Computed values

HSEsol run on Ca4S3 (space group R-3m) finished: calculated electronic band gap = 0.00 eV
LDA run on NaAgZn2In2S6 (space group Pm) finished: calculated electronic band gap = 0.41 eV
HISS run on CdGa2HfO6 (space group P-3m1), (11-20) surface, 6.8 Å film finished: ionization potential = 7.13 eV
HISS run on LaYAgCu (space group P4mm), (110) surface, 7.5 Å film finished: calculated electronic band gap = 0.00 eV
PBEsol run on Ni2InSn3 (space group Pn-3m) finished: bulk modulus B = 95 GPa
PET-MAD-S 1.6 (machine-learned potential) run on In6Al7 (space group R-3m) finished: bulk modulus B = 57 GPa
HSE03 run on Fe9Al2In10 (space group C2) finished: calculated electronic band gap = 0.00 eV
SevenNet-l3i5 (machine-learned potential) run on LaVOSe2(010) surface (space group C2/m), film thickness 5.8 Å finished: γ_surf = 0.65 J/m2